compound; case; theory; remark; quadrupole coupling C_Q of ⁶⁷Zn [MHz]; field-gradient asymmetry η
am-InGaZnO4; "Zn atom (with a share of the trapped electrons; neighbours O at 1.94, 2.00 and 2.36 Å; nearest metal Ga at 2.42 Å; 1.54 Å from the defect) at an O vacancy (charge 0; the missing O was bonded to 1 Ga and 3 Zn; nearest metals Ga at 1.5 Å, Zn at 1.5 Å, Zn at 2.6 Å, Zn at 2.7 Å and Ga at 3.6 Å)"; HSE06 on r²SCAN geometries; "such values missed their lab check; a learned potential made the glass"; 27.4; 0.48